DFT results

Formula  Symmetry  Case  Functional  Result
CuZn2IrO6  P21/c  (001) surface, ending in Zn over O  r2SCAN meta-GGA  magnetic moment within the atomic spheres of the uppermost Ir atoms 0.72 Bohr magnetons
škáchaite (CaCo(CO3)2)  -  (0001)-oriented surface, top layer a half-occupied layer of Co, then CO3  r2SCAN+U  magnetic moment within the atomic spheres of the uppermost Co atoms 2.49 Bohr magnetons
tetragonal LaMnSbO  P4/nmm  (101)-oriented surface, top layer La, then MnO  r2SCAN meta-GGA  magnetic moment within the atomic spheres of the uppermost Mn atoms 4.17 Bohr magnetons
γ-manganese sulfide  P63mc  (21-30)-oriented surface, top layer MnS, then MnS  r2SCAN meta-GGA  magnetic moment within the atomic spheres of the uppermost Mn atoms 4.02 Bohr magnetons